Calculated properties

1. wurtzite gallium nitride, pair made of a calcium substitutional on gallium and a beryllium substitutional on gallium, charge -1, spin 1/2, about C1 symmetry: PBEsol on HSE06 geometries net spin on all the Be atoms 0.00 electrons, net spin on all the Ca atoms 0.04 electrons, net spin on all the Ga atoms 0.01 electrons, net spin on all the N atoms 0.95 electrons
2. C-type yttrium oxide, tin substitutional on yttrium, charge 0, spin 1/2, on the Y site with 6 O at a mean 2.28 Å, about S6 symmetry, nucleus: O with 3 Y at 2.26 to 2.33 Å and 1 Sn at 2.27 Å, 2.27 Å from the atom with the most spin, mean of 6 alike: r2SCAN on HSE06 geometries (remark: this charge is never the stable one; in a test radical the isotropic part was over 25% off the all-electron value) isotropic ¹⁷O hyperfine coupling a -74.3 MHz, axial ¹⁷O hyperfine coupling b (A∥ = a + 2b) -10.6 MHz
3. antiferrodistortive strontium titanate, gold substitutional on titanium, charge -2, spin 1/2, about C1 symmetry, nucleus: O with 1 Ti at 1.75 Å, 1 Au at 2.31 Å and 3 Sr at 2.45 to 3.08 Å, 2.31 Å from the atom with the most spin: DD-PBE0 on HSE06 geometries (remark: this charge is never the stable one; some of the distortion may be the host's own) isotropic ¹⁷O hyperfine coupling a 6.83 MHz, axial ¹⁷O hyperfine coupling b (A∥ = a + 2b) -0.34 MHz, quadrupole coupling eQVzz/h of ¹⁷O -1.56 MHz, net spin on the atom (in its Voronoi cell) -0.004 electrons
4. perovskite (SrZrO3)_8 cell with In occupying 1 and Nb occupying 1 of the Zr positions, lowest arrangement found, stress-free, space group P-1: DFT-PBEsol (remark: not checked against measurements) lowest zone-center optical phonon (40-atom cell, no LO-TO splitting) 67 cm-1, highest zone-center optical phonon (40-atom cell, no LO-TO splitting) 777 cm-1
5. diamond(111) with one F on each top C atom, etch step (*C)3CF + HF(g) → (*C)2CF2 + *CH (HF breaking the C-C back bond), 0.88 nm² cell: transition-state theory on RPBE//r2SCAN+rVV10 (remark: r2SCAN+rVV10 missed its lab check on barriers) log10 of the rate of crossing the barrier in s⁻¹ (from the gas at 1 Torr, per free site, 25 °C) -177.5, log10 of the rate of crossing the barrier in s⁻¹ (from the gas at 1 Torr, per free site, 250 °C) -100.3, log10 of the rate of crossing the barrier in s⁻¹ (from the gas at 1 Torr, per free site, 600 °C) -59.2
6. gaseous TiF4(thf), name: tetrafluoro(tetrahydrofuran)titanium: binary-encounter-Bethe (BEB) theory on G0W0 levels//ωB97X-D3(BJ) (remark: not checked against measurements) total electron-impact ionization cross section at 12 eV 0.0244 Å², total electron-impact ionization cross section at 15 eV 0.725 Å², total electron-impact ionization cross section at 20 eV 4.27 Å², total electron-impact ionization cross section at 30 eV 10.5 Å², total electron-impact ionization cross section at 50 eV 16.7 Å², total electron-impact ionization cross section at 70 eV 18.9 Å²
7. clean (110) surface of tungsten, band of the W-C stretch of CH bonded to two C and W (mixed with the symmetric W-C stretch of CH bonded to two C and two W; C-C stretch of CH bonded to two C and W; the lower in wavenumber of 2 such; one mode per cell) at the reacting site after the step RuCp2 → Ru(C5H5)* + C5H5*, 1.1 nm² cell: r2SCAN+rVV10 (remark: such values missed their lab check in r2SCAN+rVV10; the product may have lower forms) harmonic wavenumber 357 cm-1, harmonic wavenumber with D in place of H 342 cm-1
8. (111) face of bare nickel, ordered monolayer of the amine C6H7N (R-NH2 → RNH2*, R = phenyl), 3.85 molecules per nm², 2 per cell: optB88-vdW on rev-vdW-DF2 geometries (remark: not checked against measurements; noisy by about 0.05 eV) work function of the uncoated surface 5.39 eV
9. Nb (Im-3m), Rh migration by the vacancy mechanism, on Nb's site, paired with a vacancy of Nb: DFT-r2SCAN (remark: this method missed its lab check on differences between solutes) activation energy of diffusion with equilibrium vacancies 4.17 eV, activation energy of diffusion at a fixed vacancy concentration 1.39 eV
10. SrF2 (111), reaction Sr* + 2 F* + CO(g) → Sr vacancy + SrF2(CO)(g) at a top Sr atom (originally bonded to 7 F), 1.29 nm² cell: r2SCAN+rVV10 (remark: not checked against measurements) overall reaction energy per atom removed 6.44 eV
11. InGaZnO4 (amorphous, surface OH: 6.9 nm⁻²), band of the bend of OH bonded to Ga (the lower in wavenumber of 2 such; one mode per cell) at the reacting site before the step O-H* + O-ZnEt* → (O)2Zn* + C2H6 (earlier: ZnEt2 binds at O-H and loses Et as C2H6), 1.2 nm² cell: DFT-PBEsol (remark: such values missed their lab check in r2SCAN+rVV10; one small patch, and a learned potential made the glass) harmonic wavenumber 817 cm-1
12. polar orthorhombic (Pca21) ZrO2 with Ga on 6.25% of the cation sites and compensating vacancies on 1.56% of the O sites, (001) film at +3% biaxial strain, one quasi-random Zr30Ga2O63 cell, uniform polarization reversal with oxygen crossing the cation planes, through Pbcm: r2SCAN+rVV10 (remark: not checked against measurements; the polar phase is strongly distorted) switching barrier 164.0 meV per formula unit, energy of the reversed state relative to the start, with the dopants left in place 7.5 meV per formula unit, spontaneous polarization (half the charge switched along c) 77.1 μC/cm²